1. ordered Cd₀.₇₅Zn₀.₂₅S (R3̄m), at a pressure of 4 GPa: B1WC calculated direct gap Eg,dir 1.057 eV, median energy of optical transitions 5.704 eV